Simulation summary

PET-OMAD-S (machine-learned potential) predicts that Bi4In4CdS (R3m, #160) has an elastic constant C44 of 11.96 GPa, a Poisson's ratio (Hill average) of 0.339, a longitudinal speed of sound in a polycrystal of 2.826 km/s, a transverse speed of sound in a polycrystal of 1.395 km/s and an elastic Debye temperature of 142.1 K.
r²SCAN gives Mg2CdZnSe4 (Amm2) a density of 4.330 g/cm³, a mean distance to the nearest neighbour of 2.524 Å, a lattice constant a of 4.186 Å, a lattice constant b of 8.406 Å, a lattice constant c of 11.82 Å and a mean distance from the Se site to its 4 nearest neighbours of 2.567 Å.
r²SCAN gives MgHg5Se4Te2 (P3m1) (-2% biaxial strain in the (0001) plane) a lowest optical phonon at the zone centre (negative if imaginary) of 13.31 cm⁻¹.
TM gives Au6PdCd (I4/mmm, #139) a theoretical band gap of 0.0 eV.
LDA gives Heusler Co2MnGe ((001)-plane biaxial strain: -3%) a magnetic moment of 1.2 μB per atom. As measured, unstrained Co2MnGe (Heusler, Fm-3m) has a saturation moment per atom of 1.23 μB.
PBEsol gives IrCr3Zr2 (R-3m, #166) (fixed Zr2V3Ir cell) (remark: without LO-TO splitting) a highest zone-center phonon of 288 cm⁻¹.
SevenNet-0 (machine-learned potential) predicts that Lu4N3 (I4/mmm, #139) has an elastic constant C44 of 65.97 GPa, a Poisson's ratio (Hill average) of 0.284, a longitudinal speed of sound in a polycrystal of 4.691 km/s, a transverse speed of sound in a polycrystal of 2.575 km/s and an elastic Debye temperature of 342.0 K.
WC predicts that Pt6AgSb (Fm-3m) has a density of states within about 0.2 eV of the Fermi level of 0.757 states/eV per atom.
HSE06 gives NbTaTi2Ge2 (P-4m2, #115) a formation energy of -0.6 eV per atom.
HSE06 predicts that Mo2WTaN4 (P-3m1, #164) (under an applied pressure of 6 GPa) has a theoretical band gap of 0.0 eV.
rev-vdW-DF2 predicts that AlSiTe (R-3m, #166) has a bulk modulus of 32 GPa.
rev-vdW-DF2 gives HfTi2In (Pmmm) a density of states within about 0.2 eV of the Fermi level of 1.349 states/eV per atom and a mean Fermi velocity of 2.174 10⁵ m/s.
r2SCAN+D3(BJ) predicts that MoSTe (R3m, #160) ((0001)-plane biaxial strain: +1%) has a strain normal to the (0001) plane of -0.598 %.
PET-OMAD-S (machine-learned potential) gives Ba2TiTaO6 (P4/mmm) a volume of 13 Å³ per atom.
PET-OMat-S (machine-learned potential) predicts that ZnHg2Cd2S5 (I-4m2, #119) ((001) in-plane biaxial strain of -1.5%, no out-of-plane cell relaxation) has an energy relative to the unstrained cell of 4.172 meV/atom and a mean in-plane stress, positive in tension of -1.829 GPa.
LDA+SOC predicts that Cu2RhMg (I-4m2, #119) (fixed MgAgCu2 cell) has a density of states within about 0.2 eV of the Fermi level of 0.578 states/eV per atom and a mean Fermi velocity of 4.280 10⁵ m/s.